Calculated properties

[transition-state theory on rev-vdW-DF2//r2SCAN+rVV10] bare copper(110), reaction MoCl5 → MoCl5* (between the inhibitors) at a full inhibitor layer of aniline (bound by aniline → C6H6N* + ½ H2; 3.7 per nm²), 1.08 nm² periodic slab, gas held at 10 Pa (remark: not checked against measurements; each molecule is taken to wait as the bound ion; from a constrained structure, not a true saddle; the top may be a constrained point on the way into the layer; with estimated vibrations): log10 of the reverse rate constant in s⁻¹ at 400 °C = 10.9
[transition-state theory on optB88-vdW//r2SCAN+rVV10] bare tungsten(110), reaction MoCl5 → MoCl4* + Cl* at a full inhibitor layer of C6H6 (bound by C6H6 → C6H5* + ½ H2; 2.7 per nm²), 1.48 nm² periodic slab, gas held at 10 Pa (remark: not checked against measurements; each molecule is taken to wait as the bound ion; from a constrained structure, not a true saddle; the inhibitors move aside, over an unknown barrier; the rate leaves out the wait in a deeper state, so may be far too fast; the top may be a constrained point on the way into the layer; the top may be too high; with estimated vibrations): log10 of the reverse rate constant in s⁻¹ at 400 °C = -2.2
[transition-state theory on ωB97M-V//r2SCAN+rVV10] a-HfO2 (6.7 OH/nm²), reaction Hf(NEtMe)4 → HfC12H32N4(H)* (in which the surface's O-H bond parts, with what it took from the surface in brackets; Hf(NEtMe)4 = tetrakis(ethylmethylamido)hafnium) at a full inhibitor layer of (dimethylamino)trimethylsilane (bound by SiMe3(NMe2) + H* → SiC3H9* + C2H7N; 2.5 per nm²), 1.19 nm² periodic slab, gas held at 10 Pa (remark: not checked against measurements; a product has no bond to the surface, and might desorb; an unconfirmed saddle; one patch of a glass that a learned potential made; with estimated vibrations): log10 of the reverse rate constant in s⁻¹ at 250 °C = 11.8
[transition-state theory on optB88-vdW//r2SCAN+rVV10] clean TiN(100), reaction [C3H7O]* + MoO2Cl2 → Cl* + [C3H7O]MoO2Cl at a full inhibitor layer of isopropanol (bound by iPrOH → C3H7O* + ½ H2; 5.0 per nm²), 1.78 nm² periodic slab, gas held at 10 Pa (remark: not checked against measurements; from a constrained structure, not a true saddle; in the adsorbed product the ligand only bridges to the surface; the products lie above the transition state; the top may be a constrained point on the way into the layer; with estimated vibrations): log10 of the reverse rate constant in s⁻¹ at 400 °C = 11.8
[transition-state theory on rev-vdW-DF2//r2SCAN+rVV10] bare Mo(110), reaction MoCl5 → MoCl4* + Cl* at a full inhibitor layer of (dimethylamino)dimethyl(octyl)silane (bound by SiMe2(nOct)(NMe2) → SiC12H28N* + ½ H2; 2.6 per nm²), 1.54 nm² cell, gas at 10 Pa (remark: not checked against measurements; a product has no bond to the surface, and might desorb; each molecule is taken to wait as the bound ion; from a constrained structure, not a true saddle; with estimated vibrations): log10 of the reverse rate constant in s⁻¹ at 400 °C = -1.5
[transition-state theory on r2SCAN+rVV10] bare ruthenium(0001), reaction Cu(dmap)2 → C10H23CuN2O2* + H* (by C-H scission; Cu(dmap)2 = bis(1-dimethylamino-2-propoxo)copper), 1.57 nm² periodic slab, gas held at 10 Pa (remark: this method missed its lab check on sticking probabilities; other bonds change too): log10 of the reverse rate constant in s⁻¹ at 250 °C = 2.0, log10 of the reactive uptake coefficient at 250 °C = 0.0